Computed values

rev-vdW-DF2 gives a bilayer of H-MoSeTe (Se-Mo-Te from the bottom) in AbA BaB stacking (sites labeled bottom to top, uppercase for anions and lowercase for cations) (remark: not checked against measurements; sensitive to the choice of valence shells) an interlayer spacing between the facing atomic planes of 3.273 Å.
RPBE gives Ni solute at the Σ9(114)[1-10] STGB in fcc Rh (areal solute density 1/1.23 nm⁻²) (remark: the same calculation in r2SCAN missed its lab check) a segregation energy from a substitutional site in bulk Rh (negative if bound) (most stable site) of -0.21 eV.